AlGaN$_2$ (#156) by MACE-MPA-0 (machine-learned potential) → energy relative to the Pmc21 structure 6.08 meV/atom
ZnMgO$_2$ (#156) by PBEsol (remark: doubtful: it includes the strain energy of another functional's geometry) → energy relative to the Pmc21 structure 0.79 meV/atom